DFT results

Zr₃NbRu (space group R3m, #160) by PET-OMAD-S (machine-learned potential) => formation energy -0.2 eV/atom
ordered Rb₀.₈K₀.₂F (space group I4/mmm, #139) by r2SCAN => formation energy -2.9 eV/atom